Simulation summary

| crystal | system | functional | remark | thermochemical threshold at 0 K [eV] |
|---|---|---|---|---|
| gas-phase dissociative electron attachment e⁻ + GaCl2(dmp) → GaCl(dmp)⁻ + Cl | dmp: 3-dimethylaminopropyl | B2GP-PLYP-D3(BJ)//ωB97X-D3(BJ) | not checked against measurements | 3.45 |
| gas-phase ion-pair formation e⁻ + Si(OH)3(OEt) → Si(OH)3⁻ + OEt⁺ (rearranged) + e⁻ | - | CCSD(T)//ωB97X-D3(BJ) | not checked against measurements | 10.36 |
| reaction MoF<sub>4</sub>Cl<sub>2</sub>(g) + e⁻ → MoF<sub>3</sub>Cl<sub>2</sub>⁺(g) + F(g) + 2e⁻ | - | B2GP-PLYP-D3(BJ)//ωB97X-D3(BJ) | not checked against measurements | 12.70 |
| the gas-phase dissociative electron attachment e⁻ + CF2ClBr → CF2Br + Cl⁻ | - | ωB97M-V//ωB97X-D3(BJ) | not checked against measurements | -0.10 |
| F⁻ + HfF<sub>3</sub>(NH<sub>3</sub>)⁺ ion-pair channel of gas-phase HfF<sub>4</sub>(NH<sub>3</sub>) under electron impact | - | PBE0-D3(BJ)//ωB97X-D3(BJ) | not checked against measurements | 9.48 |
| gas-phase dissociative ionization e⁻ + Co(EtCp)2 → Co(EtCp)⁺ + EtCp + 2 e⁻ | - | B2GP-PLYP-D3(BJ)//ωB97X-D3(BJ) | not checked against measurements | 10.68 |
| gas-phase dissociative ionization e⁻ + AsCl2(NEt2) → AsCl(NEt2) + Cl⁺ + 2 e⁻ | - | PBE0-D3(BJ)//ωB97X-D3(BJ) | not checked against measurements | 16.28 |
| gas-phase dissociative ionization e⁻ + GeHMe2Cl → GeHMe2⁺ + Cl + 2 e⁻ | - | CCSD(T)//ωB97X-D3(BJ) | not checked against measurements | 11.16 |
| gas-phase dissociative electron attachment e⁻ + Ru(EtCp)Et(CO)2 → Ru(EtCp)(CO)2⁻ + C2H5 | - | PBE0-D3(BJ)//ωB97X-D3(BJ) | not checked against measurements | 0.38 |
| gas-phase dipolar dissociation e⁻ + AuCl → Au⁺ + Cl⁻ + e⁻ | - | B2GP-PLYP-D3(BJ)//ωB97X-D3(BJ) | not checked against measurements | 8.56 |
| gas-phase dissociative electron attachment e⁻ + Si(CH2tBu)Cl3 → Si(CH2tBu)Cl2⁻ + Cl | - | r²SCAN-D4//ωB97X-D3(BJ) | not checked against measurements | 2.60 |
| gas-phase DEA reaction RhOCl<sub>2</sub> + e⁻ → RhOCl⁻ + Cl | - | PBE0-D3(BJ)//ωB97X-D3(BJ) | not checked against measurements | -0.04 |
| gas-phase dissociative ionization e⁻ + Rh(MeCp)(CO)2 → Rh(MeCp)(CO)⁺ + CO + 2 e⁻ | - | r²SCAN-D4//ωB97X-D3(BJ) | not checked against measurements | 9.20 |
| gas-phase electron-impact dissociative ionization RuHCl2 + e⁻ → H⁺ + RuCl2 + 2e⁻ | - | B2GP-PLYP-D3(BJ)//ωB97X-D3(BJ) | not checked against measurements | 15.80 |
| gas-phase dissociative ionization e⁻ + ZnEt(OEt) → Zn(OEt) + C2H5⁺ + 2 e⁻ | - | ωB97M-V//ωB97X-D3(BJ) | not checked against measurements | 10.97 |
| the gas-phase dissociative electron attachment e⁻ + SiHFCl → SiFCl⁻ + H | - | PBE0-D3(BJ)//ωB97X-D3(BJ) | not checked against measurements | 1.05 |